Simulation summary

| formula | system | theory | remark | result |
|---|---|---|---|---|
| In2O3 (cubic, Ia-3) with 6.25% Mo occupancy of the In sublattice (1.9×10²¹ cm⁻³) | neutral impurity under periodic boundary conditions, site surrounded by 6 O, site-symmetry group -3, cell held at the undoped r2SCAN lattice, without spin-orbit coupling | HSE06 on r²SCAN geometries | not checked against measurements; another form is close in energy, and other methods may prefer it; the conduction band edge is ill-defined | shift of the lowest majority-spin component of the split CBM relative to the undoped CBM -0.264 eV; spectral weight of the lowest sublevel of the split conduction band edge (majority spin) 20 %; energy change from undoped to doped crystal for the second-lowest majority-spin sublevel of the conduction band minimum 0.248 eV; spectral weight of the second-lowest level into which the conduction band edge splits (majority spin) 77 % |
| SnO2 (P42/mnm) with Bi on 2.08% of the Sn sites (5.7×10²⁰ cm⁻³) | periodic array of neutral dopants, at the undoped r2SCAN lattice, no spin-orbit coupling | LAK on r²SCAN geometries | not checked against measurements; the conduction band edge is ill-defined | shift upon doping of the lowest component of the split minority-spin CBM -0.429 eV; weight of the conduction band minimum (CBM) state in its lowest split level, minority spin 64 %; doping-induced conduction-band-edge shift ΔEc for the second-lowest split component (minority spin) 0.607 eV; share of the conduction-band-edge spectral weight in its second-lowest split component (minority spin) 35 % |
| c-Ge (Fd-3m) containing 1.4×10²¹ Sn atoms per cm³ on lattice sites (3.12 at.%) | periodically repeated neutral dopants, lattice constants fixed at the undoped r2SCAN values, no SOC, L-point conduction band edge | r²SCAN | not checked against measurements | shift of the lowest split CBM level upon doping -0.009 eV; spectral weight of the lowest level of the split conduction band edge 74 %; doping-induced shift of the second-lowest level of the split conduction band edge 0.187 eV; spectral weight of the second-lowest level of the split conduction band edge 23 % |
| 4H-SiC (P63mc) doped with nitrogen to 1.3×10²¹ cm⁻³ (2.78% of the carbon sites) | ordered neutral h-site dopants, 4 Si neighbors, undoped-host lattice (r2SCAN), site sym. 3m, w/o SOC | LAK on r²SCAN geometries | not checked against measurements; another form is close in energy, and other methods may prefer it | shift of the lowest split CBM level upon doping -0.067 eV; spectral weight of the lowest level of the split conduction band edge 90 %; doping-induced shift of the second-lowest level of the split conduction band edge 0.033 eV; spectral weight of the second-lowest level of the split conduction band edge 9 % |
| cubic SiC (3C, F-43m) doped with 4.5×10²⁰ cm⁻³ N (0.926% of the C sites) | neutral dopants on a regular lattice, r2SCAN cell of the dopant-free crystal, SOC off | LAK on r²SCAN geometries | not checked against measurements | shift of the lowest split CBM level upon doping -0.081 eV; spectral weight of the lowest level of the split conduction band edge 33 %; doping-induced shift of the second-lowest level of the split conduction band edge -0.016 eV; spectral weight of the second-lowest level of the split conduction band edge 67 % |
| Sb-doped β-Ga2O3 (C2/m, 2.5% of Ga sites substituted, 9.5×10²⁰ cm⁻³) | neutral dopants periodically arranged on Cs sites with 6-fold oxygen coordination, undoped lattice constants from r2SCAN, SOC omitted | r²SCAN | not checked against measurements; the conduction band edge is ill-defined | shift of the lowest split CBM level upon doping -0.926 eV; spectral weight of the lowest level of the split conduction band edge 40 %; doping-induced shift of the second-lowest level of the split conduction band edge 0.429 eV; spectral weight of the second-lowest level of the split conduction band edge 59 % |
| Tl-substituted InGaZnO4 (R3m, 25% of the In sublattice, 3.1×10²¹ cm⁻³) | Ga/Zn layer-ordered crystal, periodic neutral dopants, pristine r2SCAN cell, no SOC | TASK on r²SCAN geometries | not checked against measurements | shift of the lowest split CBM level upon doping -0.421 eV; spectral weight of the lowest level of the split conduction band edge 90 %; doping-induced shift of the second-lowest level of the split conduction band edge 1.934 eV; spectral weight of the second-lowest level of the split conduction band edge 9 % |
| GaAs (F-43m) with Ge on 1.56% of the Ga sites (3.4×10²⁰ cm⁻³) | periodic array of neutral dopants, at the undoped r2SCAN lattice, no spin-orbit coupling | TASK on r²SCAN geometries | not checked against measurements; the conduction band edge is ill-defined | shift of the lowest split CBM level upon doping -0.214 eV; spectral weight of the lowest level of the split conduction band edge 49 %; doping-induced shift of the second-lowest level of the split conduction band edge 0.102 eV; spectral weight of the second-lowest level of the split conduction band edge 48 % |